Computed values

Formula  Space group  Method  Result
AgBa₃Te₂O₉  P-3m1  DFT (r2SCAN)  DOS(EF) 0.059 per eV per atom
Bi₂SrSb  P4/mmm  r2SCAN+rVV10  real permittivity ε′ at 633 nm -22; Im(ε) at 633 nm 17
IrSc₂CoO₈  Cmmm  r2SCAN+U  maximum ρλ over the transport axes 74.4 ×10⁻¹⁶ Ω m²; charge-current spin polarization Pj -67 %
Hf6Ru7Ga16  Fm-3m  DFT (r2SCAN)  elastic shear modulus 61.2 GPa; Young modulus 162 GPa; Poisson ratio (ν) 0.33; crystal density 10.4 g/cm^3; bulk modulus under hydrostatic loading 155 GPa; universal anisotropy 1.8
YZrPt2  Amm2  DFT (r2SCAN)  DOS at EF with SOC 0.60 per eV per atom; cohesive energy including spin-orbit coupling 6.20 eV/atom
Ni₂Y₆S  P2₁/c  DFT (r2SCAN)  net magnetic moment μ 0.1 Bohr magnetons per atom
SrPdAs  P-6m2  DFT (r2SCAN)  average partial charge on strontium by Bader partitioning 1.44 e; average partial charge on palladium by Bader partitioning -0.61 e; average partial charge on arsenic by Bader partitioning -0.83 e
Sn₃SrSb₄  Pnma  r2SCAN+rVV10  Sn 5s orbital occupancy per atom 1.6; DOS-weighted average of E − EF over occupied Sn 5s states -7.01 eV; Sn 5p orbital occupancy per atom 2.3; DOS-weighted average of E − EF over occupied Sn 5p states -3.31 eV; Sb 5s orbital occupancy per atom 1.7; DOS-weighted average of E − EF over occupied Sb 5s states -9.40 eV